{"formula": "wurtzite AlN", "sg": "P6₃mc", "case": "Zn–Zr defect pair (Zn(Al)–Zr(Al)), charge -1, spin 1/2, about Cs symmetry, nucleus: Al with 4 N at 1.84 to 1.90 Å, 3.26 Å from the atom with the most spin, mean of 2 alike", "xc": "DD-PBE0 on HSE06 geometries", "remark": "the sign means little, as η is near 1", "quadrupole coupling eQVzz/h of ²⁷Al [MHz]": 2.86}
{"formula": "α-Al₂O₃", "case": "C–F defect pair (C(Al)–F(O)), charge +1, spin 1/2, about C1 symmetry, nucleus: Al with 6 O at 1.76 to 2.17 Å, 3.14 Å from the atom with the most spin", "xc": "DD-PBE0 on HSE06 geometries", "quadrupole coupling eQVzz/h of ²⁷Al [MHz]": 7.57, "net spin on the atom (in its Voronoi cell) [electrons]": 0.006}